Computed values

interstitial F at the coincidence interface of B20 CoSi(001) with N-terminated TiN(111), one solute atom per 1.15 nm², matched at 6:15 surface cells, rotated by 0°, TiN strained by 1.5% and -2.4% by r²SCAN (remark: not checked against measurements; an idealized interface, with no sites tried inside the TiN; may not be fully relaxed; the host has moments that may be an artifact; the interface was relaxed in a higher electronic state) => free-surface segregation energy from an interstitial site in bulk CoSi (negative if bound), solute on the TiN fracture surface -7.55 eV
interstitial H at the coincidence interface of B20 CoSi(001) with Ti(0001), 1 solute per 1.15 nm², 6:15 surface unit cell match, twist angle 0°, Ti strain 3.4% and -0.5% by r²SCAN (remark: not checked against measurements; an idealized interface, with no sites tried inside the Ti; the partner has distorted; the host has moments that may be an artifact; the interface was relaxed in a higher electronic state; the conductor would break within itself first) => free-surface segregation energy from an interstitial site in bulk CoSi (negative if bound) (solute on the Ti fracture surface) -2.13 eV